First-principles data

- Al1 Co3 Ti2 in P4/mmm, No. 123: HSE06 (remark: doubtful) N(E) within ~0.2 eV of E$_{F}$ 0.264 states/eV per atom, spin polarization around the Fermi energy 68.23 %, highest spin magnetic moment among all atomic sites 1.577 Bohr magnetons
- Ba1 Cu1 Te2 in P4/nmm, No. 129, (001) in-plane biaxial strain of +1%: r2SCAN N(E) within ~0.2 eV of E$_{F}$ 0.251 states/eV per atom, E(ε) − E(0) 1.770 meV atom⁻¹, average in-plane stress (tensile positive) 0.830 GPa